DFT results

Calculations on Cd₄S₃Se (P3m1, No. 156) with PBE+D3(BJ) yield a hole eff. mass (directional harmonic avg.) of 0.341 m_0. With GGA-PBE, we obtain for GeHfO₄ (P2₁/m, No. 11) (remark: doubtful) a hole eff. mass (directional harmonic avg.) of 3.852 m_0. Calculations on NbTaSc₂O₈ (P2, No. 3) (-2.4% axial strain in the [100] direction) with TPSS yield a hole eff. mass (directional harmonic avg.) of 1.259 m_0. With GGA-PBE, we obtain for ZnSiN₂ (R3̄m, No. 166) a hole eff. mass (directional harmonic avg.) of 0.676 m_0. With PW91, we obtain for InScYN₃ (Imm2, No. 44) (remark: doubtful) a hole eff. mass (directional harmonic avg.) of 0.617 m_0. With DFT-LDA, we obtain for WMo3S8 (Imm2) (+1.2% biaxial strain in the (010) plane) a hole eff. mass (directional harmonic avg.) of 0.617 m_0. With PBE+D3(BJ), we obtain for SnZrHfS₆ (P3m1, No. 156) a hole eff. mass (directional harmonic avg.) of 0.731 m_0. With DFT-LDA, we obtain for Li2SrNb2O7 (I4/mmm) a hole eff. mass (directional harmonic avg.) of 1.642 m_0. With DFT-LDA, we obtain for SnGeSe₂ (Pmc2₁, No. 26) (biaxially strained by -1.5% in the (001) plane) a hole eff. mass (directional harmonic avg.) of 0.301 m_0. With RPBE, we obtain for Al₅InP₆ (P3m1, No. 156) a hole eff. mass (directional harmonic avg.) of 0.395 m_0. With rev-vdW-DF2, we obtain for BiAlSr₂O₆ (Fm3̄m, No. 225) (under an applied pressure of 9 GPa) (remark: doubtful) a hole eff. mass (directional harmonic avg.) of 0.948 m_0. Calculations on ScSb3STe5 (R3m) with PBE+D3(BJ) (remark: doubtful: the gap is so narrow that the bands may be inverted) yield a hole eff. mass (directional harmonic avg.) of 0.085 m_0. Calculations on NaHZnSiO4 (P212121) (+2.25% biaxial strain in the (100) plane, other dimensions held) with PBE+D3(BJ) (remark: doubtful) yield a hole eff. mass (directional harmonic avg.) of 3.125 m_0. Calculations on Zn₂Hg₂SnS₅ (Imm2, No. 44) with GGA-PBE (remark: doubtful) yield a hole eff. mass (directional harmonic avg.) of 1.751 m_0. With GGA-PBEsol, we obtain for Li3PS4 (I-42m) a hole eff. mass (directional harmonic avg.) of 1.278 m_0. With GGA-PBEsol, we obtain for Sr2ZrSnO6 (P4/m) (-1% biaxial strain in the (001) plane) a hole eff. mass (directional harmonic avg.) of 1.134 m_0, an elastic strain energy of 2.506 meV per atom and a mean biaxial stress (tension positive) of -2.908 GPa. Calculations on SiGeO₄ (P2₁, No. 4) with rSCAN (remark: doubtful) yield a hole eff. mass (directional harmonic avg.) of 3.598 m_0. Calculations on AlInCdO₄ (R3m, No. 160) with PBEsol+D3 (remark: doubtful: the differences between the cells may be largely numerical noise or rounding) yield a hole eff. mass (directional harmonic avg.) of 2.733 m_0. Calculations on Al₃GaZn₂O₈ (Cm, No. 8) with GGA-PBE (remark: doubtful) yield a hole eff. mass (directional harmonic avg.) of 1.769 m_0. Calculations on HfO2 (Pca21) (-1.2% biaxial strain in the (001) plane) with GGA-PBEsol yield a hole eff. mass (directional harmonic avg.) of 2.117 m_0 and a mean biaxial stress (tension positive) of -6.197 GPa. With GGA-PBE, we obtain for MgLaScO4 (I4mm) a hole eff. mass (directional harmonic avg.) of 2.356 m_0. Calculations on WTiAg₂O₆ (R3, No. 146) with GGA-PBE (remark: doubtful) yield a hole eff. mass (directional harmonic avg.) of 1.869 m_0. Calculations on GaPb₂SbO₆ (P4/mmm, No. 123) with vdW-DF-cx (remark: doubtful: the gap is so narrow that the bands may be inverted) yield a hole eff. mass (directional harmonic avg.) of 1.574 m_0. With GGA-PBEsol, we obtain for NbPb₂AlO₆ (Pmm2, No. 25) a hole eff. mass (directional harmonic avg.) of 0.459 m_0. With PBE+D3(BJ), we obtain for ZrPb₂GeO₆ (Amm2, No. 38) (Amm2 ordered phase, 50% dissimilar pairs) a hole eff. mass (directional harmonic avg.) of 0.535 m_0 and an energy relative to the Pmm2 ordering of 11.83 meV per atom. With DFT-LDA, we obtain for Tl₃AsS₃ (R3m, No. 160) (biaxially strained by -1% in the (112̄0) plane) a hole eff. mass (directional harmonic avg.) of 0.349 m_0. With GGA-PBEsol, we obtain for Sn4SiGe3N8 (P1) a hole eff. mass (directional harmonic avg.) of 0.653 m_0. With GLLB-SC, we obtain for TaLi₂AsO₆ (R3, No. 146) (biaxially strained by +2.4% in the (0001) plane) a hole eff. mass (directional harmonic avg.) of 3.644 m_0. Calculations on perovskite ZnNaF₃ (biaxially strained by -1.5% in the (001) plane) with r²SCAN (remark: doubtful) yield a hole eff. mass (directional harmonic avg.) of 1.671 m_0. With GGA-PBEsol, we obtain for TiO₂-B (-3% axial strain in the [010] direction) (remark: doubtful) a hole eff. mass (directional harmonic avg.) of 2.890 m_0. When unstrained TiO2 (anatase, I41/amd) is measured, the hole mass is 0.8 m_e (298 K). With GGA-PBEsol, we obtain for Li₄Ag₃KS₄ (P4̄3m, No. 215) a hole eff. mass (directional harmonic avg.) of 0.481 m_0. Calculations on HgCd₂S₃ (P3m1, No. 156) with DFT-LDA (remark: doubtful: the gap is so narrow that the bands may be inverted) yield a hole eff. mass (directional harmonic avg.) of 0.081 m_0.